DFT results

Y$_{3}$Pt$_{2}$Ni (P4/mmm), (101) facet, t$_{film}$ = 13.0 Å by HISS -> theoretical band gap E$_{g}$ 0.0 eV
In2Sn (C2/m), (110) surface, 8.4 Å film by DFT-PBEsol -> mean nearest-neighbor separation 3.057 angstrom, extent of the slab's atomic coordinates along the surface normal 6.585 angstrom, minimum atomic pair distance r$_{min}$ 3.041 angstrom
Ba2Au3Ga4Ge (C222) by r²SCAN+SOC -> density of electronic states g(E) within roughly 0.4 eV on either side of the Fermi level 0.466 states/eV per atom
YGeBi (Cmcm), (001) facet, t$_{film}$ = 10.4 Å by vdW-DF-cx -> work function φ 3.9 eV